When an O atom (bonded to 2 Ga and 1 Zn; 2.93 Å from the defect) at interstitial H (charge -1; as H on metal; nearest metals Ga at 1.6 Å, Zn at 3.1 Å, Zn at 3.2 Å, Ga at 3.2 Å and Zn at 3.3 Å) in low-density a-InGaZnO4 (ρ = 5.24 g/cm³) is calculated with LAK on r2SCAN geometries (remark: such values missed their lab check; a learned potential made the glass; usually not the lowest form at this charge), the quadrupole coupling C_Q of ¹⁷O is 3.73 MHz.